First-principles data

| Crystal | Space group | Theory | Remark | Result |
|---|---|---|---|---|
| Sc4Pd3Ga16 | P4/mmm | DFT-r2SCAN | - | width of the photon-energy range with hyperbolic dispersion 0.00 eV; avg. Im ε_inter for λ from 800 to 2500 nm 41 |
| Y2GeBr2 | P-3m1 | r2SCAN+rVV10 | - | splitting of the top two valence bands 0.00 eV |
| LiMgCl₃ | C2/m | r2SCAN + SOC | - | valence-band spin-splitting energy 0.00 meV; k-linear spin-splitting coefficient of the valence band 0.00 eV Å; magnitude of the conduction-band spin splitting 0.00 meV; conduction-band spin-splitting coefficient α 0.00 eV Å |
| KLiGaI₃ | P2₁/m | r2SCAN+rVV10 | - | mean atomic volume 38 Å³/atom |
| KTP-type potassium vanadyl phosphate | - | r2SCAN+U | - | average QTAIM atomic volume of K 19.8 Å^3; average QTAIM atomic volume of V 7.0 Å^3; average QTAIM atomic volume of P 2.8 Å^3; average QTAIM atomic volume of O 15.0 Å^3 |
| SrLaFeSnO₆ | Pc | r2SCAN+U | - | mean atomic volume 13 Å³/atom |
| C₁₄H₉ClN₂ | P2₁ | r2SCAN+rVV10 | - | occupation n_3p per Cl atom 5.1; normalized first moment of the occupied Cl 3p projected density of states about the VBM -3.17 eV |
| C₁₄H₁₀ClN₃O₃S | P-1 | r2SCAN+rVV10 shifted to the HSE06 gap | - | n(589 nm) at 49° from the a axis 1.66; principal refractive index at 589 nm (21° from b) 2.01; refractive index (589 nm, 42° from c) 2.13 |
| Ti3Pt2Ga4 | C2/m | DFT-r2SCAN | - | magnetic moment per atom 0.0 Bohr magnetons per atom |
| Cu₂Au₂Ge | C2/m | DFT-r2SCAN | - | DOS at the Fermi level (SOC included) 0.26 per eV per atom |
| Ta2NbRh3 | P4/mmm | DFT-r2SCAN | - | average QTAIM atomic volume of Ta 13.7 Å^3; average QTAIM atomic volume of Nb 13.8 Å^3; average QTAIM atomic volume of Rh 17.5 Å^3 |
| Mg(NO3)2 | Pca21 | DFT-r2SCAN | - | mean net atomic charge of Mg from Bader analysis 1.79 e; mean net atomic charge of N from Bader analysis 0.94 e; mean net atomic charge of O from Bader analysis -0.61 e |
| Hf2FeAl3 | P63/mmc | DFT-r2SCAN | - | main component V_zz of the EFG tensor at Hf -1.21 ×10²¹ V/m²; EFG asymmetry (Hf) 0.82; abs(C_Q) for Hf 98.6 MHz; max. NQR freq. (Hf) 19.6 MHz; main component V_zz of the EFG tensor at Fe 1.73 ×10²¹ V/m²; EFG asymmetry (Fe) 0.67 |
| C₁₈H₁₂N₂O₂ | P-1 | r2SCAN+rVV10 | - | mean net atomic charge of C from Bader analysis 0.10 e; mean net atomic charge of H from Bader analysis 0.07 e; mean net atomic charge of O from Bader analysis -0.78 e; mean net atomic charge of N from Bader analysis -0.56 e |
| Li₄Ni₃Fe(PO₄)₄ | Pm | r2SCAN+U | - | magnetic moment per atom 0.1 Bohr magnetons per atom |
| Mg₄PtAu₂ | R-3m | DFT-r2SCAN | - | average QTAIM atomic volume of Mg 6.2 Å^3; average QTAIM atomic volume of Pt 28.7 Å^3; average QTAIM atomic volume of Au 37.9 Å^3 |
| C10H14GeN6O4 | C2/c | r2SCAN+rVV10 | - | first-neighbor distance r(C–H) 1.08 Å; distance between nearest nitrogen atoms 1.14 Å; first-neighbor distance r(C–O) 1.29 Å; first-neighbor distance r(Ge–O) 1.90 Å |
| CsAgMnTe₃ | P2₁/m | r2SCAN+rVV10 | - | first-neighbor distance r(Mn–Te) 2.74 Å; first-neighbor distance r(Ag–Te) 2.82 Å; first-neighbor distance r(Cs–Te) 3.78 Å |
| Mo₂TeSeS₂ | P3m1 | r2SCAN+rVV10 | - | C11 188 GPa; C12 55.4 GPa; C13 11.4 GPa; C33 50.2 GPa; C44 15.6 GPa; C14 -0.1 GPa |
| La₅Si₄ | P4₁2₁2 | DFT-r2SCAN | - | formation enthalpy -0.8 eV per atom |
| PdIrTe₄ | P2/m | r2SCAN+rVV10 | - | mean net atomic charge of Pd from Bader analysis -0.18 e; mean net atomic charge of Ir from Bader analysis -0.39 e; mean net atomic charge of Te from Bader analysis 0.14 e |
| La₂AgAu₄Al₃ | P-4m2 | DFT-r2SCAN | metallic, and in good metals electrons carry most of the heat | Pugh ratio (K/G) 4.83; longitudinal wave speed c_L 3.58 km/s; sound velocity v_T (shear mode) 1.44 km/s; mean sound velocity v_m 1.63 km/s; θ_D 175 K; κ_L,min 0.47 W/mK |
| SrPt₃Zn₂ | P6/mmm | DFT-r2SCAN | - | λ_dip (reflectance) 670 nm; R_min at the reflectivity dip 53 % |
| Ba2MgPt4Sn3 | P-4m2 | DFT-r2SCAN | - | first-neighbor distance r(Pt–Sn) 2.70 Å; first-neighbor distance r(Mg–Pt) 2.73 Å; first-neighbor distance r(Ba–Pt) 3.55 Å |